Computed values

Q: What does r²SCAN give for slip by 1/2[1-10] on (111) in silicon carbide (SiC) in F-43m (glide-set plane) (remark: not checked against measurements)?
A: The unstable stacking fault energy γ_usf with in-plane relaxation also allowed is 3069 mJ/m² and the normalised shear displacement at the peak of the γ-line, relaxed laterally and along the normal is 0.25.

Task: estimate the RPBE on r2SCAN geometries result for slip by 1/2[1-10] on (111) in cobalt disilicide (CoSi2) in Fm-3m (interplanar spacing at the slip plane 1.54 Å, 3% compressive strain normal to the slip plane, work against the constant normal stress included) (remark: not checked against measurements).
Answer: unstable stacking fault energy γ_usf with in-plane relaxation also allowed 1126 mJ/m²

Q: What does HSE06 on r2SCAN geometries give for slip by 1/3[-12-10] on (10-10) in germanium (Ge) in P63/mmc (cut through the narrow interlayer gap, 1.15 Å wide) (remark: not checked against measurements; the cell has little or no gap)?
A: The unstable stacking fault energy γ_usf with relaxation only normal to the slip plane is 2045 mJ/m².

Q: What does HSE06 on r2SCAN geometries give for slip by 1/2[1-10] on (111) in cadmium telluride (CdTe) in F-43m (on the shuffle plane, slip plane stretched equibiaxially by 2%) (remark: not checked against measurements)?
A: The unstable stacking fault energy γ_usf with in-plane relaxation also allowed is 473 mJ/m².

Q: What does r²SCAN give for slip by 1/6[11-2] on (111) in zinc telluride (ZnTe) in F-43m (glide set, ε∥ = −2% (biaxial, in the slip plane, tension positive)) (remark: not checked against measurements)?
A: The unstable stacking fault energy γ_usf with relaxation only normal to the slip plane is 674 mJ/m², the position of the unstable stacking fault as a fraction of the slip vector (normal relaxation only) is 0.5, the ideal shear strength (atoms relaxed only normal to the slip plane) is 9.42 GPa and the γ-surface energy at the full slip vector, atoms relaxed only perpendicular to the slip plane is 18.5 mJ/m².

Task: estimate the r²SCAN result for slip by 1/2[1-11] on (110) in molybdenum disilicide (MoSi2) in I4/mmm (cut at d = 2.25 Å, in-plane biaxial strain ε∥ = +2% (tension positive)) (remark: not checked against measurements).
Answer: unstable stacking fault energy γ_usf with in-plane relaxation also allowed 2115 mJ/m² and normalised shear displacement at the peak of the γ-line, relaxed laterally and along the normal 0.28

Task: estimate the r²SCAN result for slip by 1/3[-12-10] on (10-10) in gallium nitride (GaN) in P63mc (interplanar spacing at the slip plane 1.86 Å, 3% tensile strain normal to the slip plane, work against the constant normal stress included) (remark: not checked against measurements).
Answer: unstable stacking fault energy γ_usf with relaxation only normal to the slip plane 2327 mJ/m², position of the unstable stacking fault as a fraction of the slip vector (normal relaxation only) 0.5 and ideal shear strength (atoms relaxed only normal to the slip plane) 24.27 GPa

Task: estimate the r²SCAN result for slip by 1/2[1-11] on (110) in IrAl in Pm-3m (3% compressive strain normal to the plane, including the work done against the constant normal stress) (remark: not checked against measurements; the energy rises all the way to the end).
Answer: unstable stacking fault energy γ_usf with relaxation only normal to the slip plane 1886 mJ/m² and position of the unstable stacking fault as a fraction of the slip vector (normal relaxation only) 1

Q: What does HSE06 on r2SCAN geometries give for slip by 1/6[11-2] on (111) in BN in F-43m (in the glide set, with 2×10²⁰ free holes per cm³) (remark: not checked against measurements)?
A: The unstable stacking fault energy γ_usf with relaxation only normal to the slip plane is 3554 mJ/m² and the γ-surface energy at the full slip vector, atoms relaxed only perpendicular to the slip plane is 207 mJ/m².

Task: estimate the LDA on r2SCAN geometries result for slip by 1/3[1-100] on (0001) in BeO in P63mc (in the glide set) (remark: not checked against measurements).
Answer: unstable stacking fault energy γ_usf with relaxation only normal to the slip plane 1863 mJ/m² and γ-surface energy at the full slip vector, atoms relaxed only perpendicular to the slip plane 65.4 mJ/m²

Q: What does HSE06 on r2SCAN geometries give for slip by 1/2[1-10] on (110) in aluminum arsenide (AlAs) in F-43m (remark: not checked against measurements)?
A: The unstable stacking fault energy γ_usf with relaxation only normal to the slip plane is 1598 mJ/m².

Q: What does r²SCAN give for slip by 1/3[1-100] on (0001) in zinc oxide (ZnO) in P63mc (glide-set plane, stretched 3% along the slip-plane normal, with the work term of that constant normal stress included in the energy) (remark: not checked against measurements)?
A: The unstable stacking fault energy γ_usf with relaxation only normal to the slip plane is 862 mJ/m², the position of the unstable stacking fault as a fraction of the slip vector (normal relaxation only) is 0.5, the ideal shear strength (atoms relaxed only normal to the slip plane) is 15.12 GPa and the γ-surface energy at the full slip vector, atoms relaxed only perpendicular to the slip plane is 55.0 mJ/m².

Task: estimate the r²SCAN result for slip by 1/6[11-2] on (111) in Cu3Pd in Pm-3m (between atomic planes 2.12 Å apart) (remark: not checked against measurements).
Answer: unstable stacking fault energy γ_usf with relaxation only normal to the slip plane 185 mJ/m², position of the unstable stacking fault as a fraction of the slip vector (normal relaxation only) 0.57, ideal shear strength (atoms relaxed only normal to the slip plane) 3.44 GPa and γ-surface energy at the full slip vector, atoms relaxed only perpendicular to the slip plane 127 mJ/m²

Task: estimate the LDA on r2SCAN geometries result for slip by 1/2[1-10] on (111) in boron arsenide (BAs) in F-43m (shuffle plane, 2% in-plane biaxial compression) (remark: not checked against measurements).
Answer: unstable stacking fault energy γ_usf with in-plane relaxation also allowed 2782 mJ/m²

Task: estimate the RPBE on r2SCAN geometries result for slip by 1/2[10-1] on (111) in CuAu in P4/mmm (remark: not checked against measurements).
Answer: unstable stacking fault energy γ_usf with in-plane relaxation also allowed 171 mJ/m²

Task: estimate the LDA on r2SCAN geometries result for slip by 1/2[1-10] on (111) in cadmium selenide (CdSe) in F-43m (shuffle set) (remark: not checked against measurements).
Answer: unstable stacking fault energy γ_usf with relaxation only normal to the slip plane 491 mJ/m²